Computed values

Calculations on the gas-phase insertion reaction of SiHCl with MoO2Br2 giving MoO2(SiHBrCl)Br with ωB97X-D3(BJ) (remark: a species has a lower, rearranged form) yield a d(Mo–Br) of the broken bond in the product of 3.71 Å, a Mayer bond order of the broken Mo-Br bond in the product of 0.06, a r(Mo–Si) for the bond formed in the product of 2.53 Å, a MBO of the newly formed Mo–Si bond in the product of 0.89, a r(Si–Br) for the bond formed in the product of 2.20 Å and a MBO of the newly formed Si–Br bond in the product of 1.16.